Calculated properties

compound	space group	system	method	result
PdNi4Cu4	I4/mmm	(001) surface, 5.3 Å film	r2SCAN+rVV10	work function 4.85 eV
tetragonal TaTiGe	I4/mmm	neutral Ti-site vacancy, supercell of 30 atoms	DFT-HSE06	density of states within about 0.4 eV of the Fermi level 0.508 states/eV per atom